When Hg3Nb2(SO4)F10 (space group Fdd2) is calculated with r2SCAN+rVV10, the splitting of the top two valence bands is 0.01 eV. When K₂Ir(NH₃)Cl₅ (space group Pnma, No. 62) is calculated with r2SCAN meta-GGA, the splitting of the top two valence bands is 0.00 eV. We ran r2SCAN meta-GGA on rubidium magnesium hydride (RbMgH₃) (space group R-3m, No. 166) and found that its splitting of the top two valence bands is 0.43 eV. We ran r2SCAN+rVV10 on rubidium silver scandium iodide (Rb₂AgScI₆) (space group Fm-3m, No. 225) and found that its splitting of the top two valence bands is 0.00 eV.